Simulation summary

ordered Cd0.25Hg0.75Se0.25Te0.75 [Amm2], substitutional Bi on the Hg site (Bi_{Hg}) (next to 1 Se and 3 Te), 1 in every 12 substituted by HSE06 (remark: doubtful: it includes the strain energy of another functional's geometry) -> substitution energy 1.36 eV
potassium metatantalate [Pm-3m], substitutional Nb on the K site (Nb_{K}), 1 in every 8 substituted by r2SCAN -> unit-cell edge length a 3.999 Å, lattice volume change on a per-atom basis 0.229 %